| Compound | Space group | Case | Method | Remark | Result |
|---|---|---|---|---|---|
| tetragonal ordered Cd₀.₈Zn₀.₂Te | I4̄, tetragonal | (100) slab, slab thickness = 5.1 Å | LDA | - | E_vac − E_VBM 5.37 eV |
| orthorhombic Mn-Co-Ga compound MnCo₅Ga₆ | Immm, orthorhombic | (001) slab, slab thickness = 18.0 Å | r2SCAN+rVV10 | doubtful: it includes the strain energy of another functional's geometry | E_surf 1.68 J m-2 |
| Se2F | P1 | Cl substituting for Se (site 4 of 4), 12.5% Cl | LDA | - | calculated energy separation between the highest filled and lowest empty states 0.000 eV |
| Sr3Sn5 | Cmcm | - | PBEsol | - | bulk elastic modulus 36 GPa |
| orthorhombic Lu-Sc-Ni-Ga compound LuScNi₂Ga₄ | Amm2, orthorhombic | - | r2SCAN+rVV10 | - | volume 15.6 Å3/atom |
| orthorhombic Cu₃AgO₄ (copper silver oxide) | Pmmm, orthorhombic | - | PBEsol | - | electronic density of states near the Fermi level (within about 0.4 eV) 0.535 states/eV per atom; Hill-averaged shear modulus GH 18.88 GPa; E_VRH 54.29 GPa; polycrystalline Poisson's ratio ν (Hill average) 0.438; polycrystalline longitudinal sound velocity 5.114 km s⁻¹; S-wave velocity of the polycrystalline material 1.698 km s⁻¹ |
| trigonal La-Y-Ga-Al compound LaYGa₂Al₂ | P3̄m1, trigonal | (112̄0) slab, slab thickness = 8.6 Å | LDA | - | electronic density of states near the Fermi level (within about 0.2 eV) 0.604 states/eV per atom |
| monoclinic Cs₂K₂OsO₄ (cesium potassium osmium oxide) | C2/m, monoclinic | (010) slab, slab thickness = 9.6 Å | PBEsol | - | magnetization M 0.22 μB per atom |
| monoclinic La-Ni-Ga compound La₂Ni₂Ga | C2/c, monoclinic | (010) slab, slab thickness = 8.2 Å | HSE06 | doubtful: it includes the strain energy of another functional's geometry | E_surf 1.12 J m-2 |
| Sc3InAl3N7 | Cm | neutral O interstitial, 42-atom cell | r2SCAN | - | displacement d_max of the most displaced host atom 0.506 Å |
| MgCu4Zn3 | P4/mmm | In substituting for Zn (site 3 of 3), 1 in 12 | HSE06 | - | substitution energy 0.24 eV |
| tetragonal Ag-Cu compound Ag₄Cu₃ | I4mm, tetragonal | - | r2SCAN | - | volume 14.8 Å3/atom |